First-principles data

When In$_2$MoSbO$_8$ (#65) is calculated with r2SCAN+U and HSE06, the wavenumber of the most intense infrared band is 368 cm^-1, the integrated molar absorption coefficient of the strongest IR band is 4192 km/mol, the sum of IR intensities is 12863 km/mol and the maximum polar-mode LO frequency ω$_{LO}$ is 833 cm^-1.